Computed values

Compound; Space group; System; Theory; Remark; γ_surf [J/m²]
Cu2CdSiS3Se; Cm; (0 1 0) surface plane, t_film = 3.9 Å; r2SCAN+D3(BJ)-ATM; -; 0.65
Mn4FeNi5; C2/m; (1 0 0) surface plane, t_film = 11.5 Å; HSE; doubtful: it includes the strain energy of another functional's geometry; 1.87
HfCuGe2; P4/nmm; (1 0 1) surface plane, t_film = 6.9 Å; GGA-PBEsol; -; 1.82
Li4SrBi2; R-3m; (10-10) surface plane, t_film = 6.9 Å; GGA-PBEsol; -; 0.76
ordered Cd0.8Hg0.2S0.8Se0.2; Imm2; (0 1 0) surface plane, t_film = 8.3 Å; Stillinger-Weber (force field); -; 0.83
Mg4Au3In; R-3m; (10-10) surface plane, t_film = 4.1 Å; GGA-PBEsol; -; 0.96
BaGaAl; P-6m2; (11-20) surface plane, t_film = 13.3 Å; SCAN+rVV10; doubtful: it includes the strain energy of another functional's geometry; 0.98
Sr5Ca; P4/mmm; (101) surface, 13.2 Å film; HSE; doubtful: it includes the strain energy of another functional's geometry; 0.37